First-principles data

| formula | symmetry | method | largest gap in the vibrational density of states (VDOS) [cm^-1] |
|---|---|---|---|
| triclinic CaSc2VO6 | P1 | r2SCAN+U | 16 |
| tetragonal BaLaCuO4 | I4mm | DFT-r2SCAN | 15 |